We ran DFT-PBEsol on the hexagonal MnCu4In(10-10) surface [P63mc] (8.4 Å film) and found that its surface energy is 1.50 J/m².
When the monoclinic ordered Mg0.5Zn0.5SiO3(001) surface [C2/c] (7.4 Å film) is calculated with DFT-HSE06, the surface energy is 1.43 J/m².
We ran r2SCAN+rVV10 on the (10-11) surface of CaTiO3 [R-3] (13.1 Å film) and found that its surface energy is 1.27 J/m².
When the orthorhombic Mg3Ag3Zn2(100) surface [Immm] (6.7 Å film) is calculated with DFT-r2SCAN, the surface energy is 1.03 J/m².